DFT results

r2SCAN+rVV10 run on tetragonal BeZnO₂ (space group P4₂/mmc) finished: crystal density = 4.19 g/cm^3, cohesive energy per atom = 4.64 eV/atom
r2SCAN+U run on monoclinic VHfO₄ (space group C2/m) finished: crystal density = 6.25 g/cm^3, signed distance to the hull of all other phases (positive above) = 45 meV atom⁻¹
r2SCAN meta-GGA run on cubic Fe₁₂Mo₁₂C₅ (space group F4̄3m) finished: crystal density = 8.81 g/cm^3, signed distance to the hull of all other phases (positive above) = 114 meV atom⁻¹, cohesive energy per atom = 5.53 eV/atom, total DOS at the Fermi energy = 0.81 per eV per atom
r2SCAN meta-GGA run on tetragonal MnSrO₄ (space group I4₁/a) finished: crystal density = 4.17 g/cm^3, signed distance to the hull of all other phases (positive above) = 36 meV atom⁻¹, cohesive energy per atom = 4.89 eV/atom, total DOS at the Fermi energy = 0.45 per eV per atom
r2SCAN+rVV10 run on cubic ZrOS finished: crystal density = 4.98 g/cm^3, signed distance to the hull of all other phases (positive above) = -46 meV atom⁻¹, cohesive energy per atom = 6.81 eV/atom [experiment: density 4.87 g/cm³ (cubic)]
r2SCAN+U run on orthorhombic PtCoBaO₄ (space group Pmmn) finished: crystal density = 7.43 g/cm^3, signed distance to the hull of all other phases (positive above) = 68 meV atom⁻¹
r2SCAN+rVV10 run on orthorhombic MgCu₂SiTe₄ (space group Pnma) finished: crystal density = 5.22 g/cm^3, signed distance to the hull of all other phases (positive above) = 72 meV atom⁻¹, cohesive energy per atom = 3.38 eV/atom
r2SCAN+U run on monoclinic TiGa₃O₆ (space group Cm) finished: crystal density = 5.52 g/cm^3, signed distance to the hull of all other phases (positive above) = 100 meV atom⁻¹
r2SCAN meta-GGA run on tetragonal NiTi₂Ge₂ (space group I4̄2d) finished: crystal density = 6.13 g/cm^3, signed distance to the hull of all other phases (positive above) = 172 meV atom⁻¹, cohesive energy per atom = 4.90 eV/atom, total DOS at the Fermi energy = 0.26 per eV per atom
r2SCAN meta-GGA run on hexagonal Pt₂Si₃ (space group P6₃/mmc) finished: crystal density = 9.91 g/cm^3, cohesive energy per atom = 5.61 eV/atom, total DOS at the Fermi energy = 0.242 per eV per atom
r2SCAN meta-GGA run on tetragonal FeBaTe₃ (space group P4₂/m) finished: crystal density = 5.58 g/cm^3, signed distance to the hull of all other phases (positive above) = 102 meV atom⁻¹, cohesive energy per atom = 3.51 eV/atom, total DOS at the Fermi energy = 0.18 per eV per atom
r2SCAN+rVV10 run on trigonal Sc₂LiO₂N (space group P3̄m1) finished: crystal density = 3.77 g/cm^3, signed distance to the hull of all other phases (positive above) = 35 meV atom⁻¹, cohesive energy per atom = 6.34 eV/atom
r2SCAN+rVV10 run on orthorhombic Zn₃Ag₂SiAs₄ (space group Pmma) finished: crystal density = 6.12 g/cm^3, signed distance to the hull of all other phases (positive above) = 61 meV atom⁻¹, cohesive energy per atom = 2.97 eV/atom, total DOS at the Fermi energy = 0.15 per eV per atom
r2SCAN+rVV10 run on rhombohedral SnAgBr₃ (space group R3c) finished: crystal density = 4.98 g/cm^3, signed distance to the hull of all other phases (positive above) = 39 meV atom⁻¹, cohesive energy per atom = 2.85 eV/atom
r2SCAN meta-GGA run on orthorhombic SnGe₂ (space group Cmc2₁) finished: crystal density = 5.48 g/cm^3, signed distance to the hull of all other phases (positive above) = 46 meV atom⁻¹, cohesive energy per atom = 3.63 eV/atom, total DOS at the Fermi energy = 0.01 per eV per atom
r2SCAN meta-GGA run on tetragonal InMo₂Ti (space group P4/nmm) finished: crystal density = 8.06 g/cm^3, signed distance to the hull of all other phases (positive above) = 78 meV atom⁻¹, cohesive energy per atom = 4.69 eV/atom, total DOS at the Fermi energy = 0.64 per eV per atom